Simulation summary

When Hf₂PdGe₂ (P4/mbm) is calculated with HSE12, the calculated band-gap energy is 0.00 eV.
When Sn substituting for Al (next to 3 As and 1 Sb) in Ga2Al3As2Sb3 (R3m) (1 in 12) is calculated with DFT-LDA (remark: doubtful: it includes the strain energy of another functional's geometry), the ΔE_sub is 1.02 eV.
When CuAgHgSiS4 (Pc) is calculated with optPBE-vdW, the calculated band-gap energy is 0.53 eV.
When the (110) surface of Ti3Cu (P4/mmm) (8.1 Å film) is calculated with PET-OMat-S (machine-learned potential), the E_surf is 1.68 J/m².
We ran hybrid DFT (HSE06) on Cu₂C₂N₂SeS (Pm) and found that its cell volume per atom is 19.2 A^3/atom.
We ran AM05 on Ta₃W₃Si₂Ge (P-62m) (remark: doubtful: it includes the strain energy of another functional's geometry) and found that its E_mix (ref. TaWSi and TaWGe, both P-62m) is 49.50 meV per atom.
We ran MACE-MPA-0 (machine-learned potential) on MnFePt2Ni7 (Cm) and found that its cell volume per atom is 12.1 A^3/atom.
We ran DFT (PBEsol) on the Fr₂AgAuCl₆(100) surface (I4/mmm) (14.5 Å thick film) and found that its E_surf is 0.14 J/m².